Crystal & Symmetry & Case & Functional & Remark & Result \\
\hline
CaLaAgSe3 & Cmcm & neutral Ag-on-La antisite, 36-atom cell & DFT (r2SCAN) & - & mean outward shift of the defect site's first shell of neighbours -0.141 Å; largest shift of a host atom 0.411 Å \\
Zr$_{5}$Pb$_{3}$Se & #193 & neutral zirconium on the lead site, simulation box of 36 atoms & DFT (r2SCAN) & - & mean outward shift of the defect site's first shell of neighbours -0.029 Å; largest shift of a host atom 0.147 Å \\
CaLa$_{2}$SbN & #123 & neutral nitrogen-site vacancy, simulation box of 40 atoms & DFT (r2SCAN) & - & mean outward shift of the defect site's first shell of neighbours 0.050 Å; largest shift of a host atom 0.125 Å \\
CaLa$_{6}$Te$_{8}$ & #139 & neutral lanthanum-site vacancy, simulation box of 30 atoms & DFT (r2SCAN) & - & mean outward shift of the defect site's first shell of neighbours -0.019 Å; largest shift of a host atom 0.064 Å \\
HfTi$_{2}$SiO$_{8}$ & #10 & neutral silicon on the titanium site, simulation box of 48 atoms & DFT (r2SCAN) & - & mean outward shift of the defect site's first shell of neighbours -0.136 Å; largest shift of a host atom 0.158 Å \\
PbCd$_{5}$S$_{3}$Te$_{3}$ & #8 & neutral sulfur on the tellurium site (next to 4 Cd), simulation box of 36 atoms & hybrid DFT (HSE06) & - & mean outward shift of the defect site's first shell of neighbours -0.233 Å; largest shift of a host atom 0.273 Å \\
W$_{2}$Ir$_{5}$Pt & #38 & neutral tungsten-site vacancy (site 1 of 2), simulation box of 32 atoms & DFT (r2SCAN) & - & mean outward shift of the defect site's first shell of neighbours 0.002 Å; largest shift of a host atom 0.045 Å \\
MgCr3Fe2O8 & R3m & neutral Fe vacancy (6-fold site), 28-atom cell & DFT (r2SCAN) & - & mean outward shift of the defect site's first shell of neighbours 0.144 Å; largest shift of a host atom 0.172 Å \\
Hf$_{4}$C$_{3}$Ge & #194 & neutral hafnium-site vacancy (6-fold site), simulation box of 48 atoms & DFT (r2SCAN) & - & mean outward shift of the defect site's first shell of neighbours 0.141 Å; largest shift of a host atom 0.147 Å \\
Y$_{3}$Rh$_{2}$AgIn$_{3}$ & #157 & neutral rhodium on the yttrium site, simulation box of 27 atoms & DFT (r2SCAN) & - & mean outward shift of the defect site's first shell of neighbours -0.127 Å; largest shift of a host atom 0.777 Å \\
CaLa$_{2}$Si$_{2}$ & #127 & neutral silicon-site vacancy, simulation box of 30 atoms & DFT (r2SCAN) & - & mean outward shift of the defect site's first shell of neighbours -0.088 Å; largest shift of a host atom 0.139 Å \\
Sc$_{2}$PAs & #166 & neutral arsenic-site vacancy, simulation box of 28 atoms & DFT (r2SCAN) & - & mean outward shift of the defect site's first shell of neighbours 0.069 Å; largest shift of a host atom 0.070 Å \\
Be$_{12}$W & #139 & neutral beryllium-site vacancy (10-fold site), simulation box of 52 atoms & DFT (r2SCAN) & - & mean outward shift of the defect site's first shell of neighbours -0.029 Å; largest shift of a host atom 0.058 Å \\
VRuCoPt & Pmmm & neutral Pt vacancy, 32-atom cell & DFT (r2SCAN) & - & mean outward shift of the defect site's first shell of neighbours -0.078 Å; largest shift of a host atom 0.132 Å \\
Zr$_{4}$ZnO$_{2}$ & #11 & neutral zinc-site vacancy, simulation box of 28 atoms & DFT (r2SCAN) & - & mean outward shift of the defect site's first shell of neighbours -0.114 Å; largest shift of a host atom 0.224 Å \\
ScFe$_{5}$Ga$_{7}$ & #8 & neutral scandium on the gallium site (next to 5 Fe, 5 Ga and 2 Sc), simulation box of 26 atoms & DFT (r2SCAN) & - & mean outward shift of the defect site's first shell of neighbours 0.048 Å; largest shift of a host atom 0.207 Å \\
K$_{2}$CaSnO$_{4}$ & #10 & neutral potassium-site vacancy (site 2 of 2), simulation box of 32 atoms & DFT (r2SCAN) & - & mean outward shift of the defect site's first shell of neighbours 0.043 Å; largest shift of a host atom 0.243 Å \\
SrAg2Al5 & Immm & neutral Sr vacancy, 32-atom cell & DFT (r2SCAN) & - & mean outward shift of the defect site's first shell of neighbours -0.025 Å; largest shift of a host atom 0.083 Å \\
SnGe$_{11}$ & #6 & neutral germanium-site vacancy (site 4 of 11), simulation box of 24 atoms & DFT (r2SCAN) & doubtful: a label or description may not fit the structure that was computed & mean outward shift of the defect site's first shell of neighbours -0.591 Å \\
ScInN$_{2}$ & #26 & neutral nitrogen-site vacancy (site 2 of 2), simulation box of 32 atoms & DFT (r2SCAN) & - & mean outward shift of the defect site's first shell of neighbours -0.076 Å; largest shift of a host atom 0.159 Å \\
TiFeCoGa & F-43m & neutral Co vacancy, 32-atom cell & DFT (r2SCAN) & - & mean outward shift of the defect site's first shell of neighbours -0.062 Å; largest shift of a host atom 0.090 Å \\
Cs2OsCl6 & Fm-3m & neutral Cs vacancy, 36-atom cell & DFT (r2SCAN) & - & mean outward shift of the defect site's first shell of neighbours 0.019 Å; largest shift of a host atom 0.027 Å \\
CaAg$_{8}$Zn$_{4}$ & #12 & neutral zinc-site vacancy, simulation box of 26 atoms & DFT (r2SCAN) & - & mean outward shift of the defect site's first shell of neighbours -0.047 Å; largest shift of a host atom 0.130 Å \\
Mo$_{3}$RuFe$_{8}$ & #156 & neutral molybdenum-site vacancy (next to 12 Fe and 4 Mo), simulation box of 36 atoms & DFT (r2SCAN) & doubtful & mean outward shift of the defect site's first shell of neighbours -0.015 Å; largest shift of a host atom 0.065 Å \\